First-principles data

When a neutral O interstitial in Ba2ScFeO6 (Fm-3m) (40-atom cell, from the pure elements) is calculated with HSE06 (remark: not the ground state; doubtful: it includes the strain energy of another functional's geometry), the formation enthalpy is 2.05 eV.